DFT results

[r2SCAN+rVV10] rearranged m-HfO₂(001) slab with HBr adsorbed on the bare surface at an areal density of 5.7 nm⁻², surface unit cell of 1.05 nm² (remark: a rebuilt layer, which a real surface needn't reach): Q_Bader (mean, before modification) of surface O that ends up bonded to 1 added H = -1.29 e, q_O from Bader analysis, averaged over surface O with 1 bonded added H, after modification = -1.31 e, d_bb(O–Hf), mean over intact back bonds, before modification, surface O bonded to 1 added H = 1.993 Å, mean d(O–Hf) of intact back bonds, post-modification, surface O with 1 added H = 2.116 Å